Computed values

* TlLaI in #164, isolated sheet, 1 ML: rVV10 conduction band minimum below the vacuum level 3.68 eV
* molybdenum mononitride in #156, vanadium dopant on a molybdenum site, 1-in-18 replacement: r2SCAN near-Fermi-level density of states (DOS, window half-width ≈ 0.4 eV) 0.539 states/eV per atom
* AlGa2LaMg in #119, neutral lanthanum on the magnesium site, 25-atom supercell, elemental reference states: PBEsol E_f 1.36 eV
* GaPO2S2 in P1, Te substituting for S (site 1 of 2), 1 in 12: r2SCAN0 calculated widest band gap in the vicinity of the Fermi level 4.731 eV, calculated HOMO-LUMO gap 4.731 eV